Calculated properties

## bare TiN(100) against amorphous SiO2 terminated by 4.1 OH per nm², initial uptake of bis(cyclopentadienyl)dihydridomolybdenum after the inhibitor (dimethylamino)trimethylsilane (100 Pa; a layer with a one-molecule gap in each cell wherever it stays), precursor pressure at the surface 10 Pa
transition-state theory on optB88-vdW//r²SCAN+rVV10 (no better than guessing on published processes) results
remark: r2SCAN+rVV10 missed its lab check on sticking probabilities; first steps on ideal surfaces, not a film's selectivity; one patch of a glass that a learned potential made; the slab has a lower form; this approach missed its lab check on selectivity; uptake on SiO2 is rough; uptake on TiN(100) may be too high
log₁₀(r(TiN(100))/r(SiO2)), T = 150 °C: 21.8
log₁₀(r(TiN(100))/r(SiO2)), T = 250 °C: 18.5